formula	theory	shortest V-C distance (centre to ligand) [Å]	longest V-C distance (centre to ligand) [Å]	intrinsic atomic orbital charge on the central V [e]	Bader charge on the central V [e]
gaseous V(iBu)4	PBE0-D3(BJ)	2.011	2.023	1.28	1.70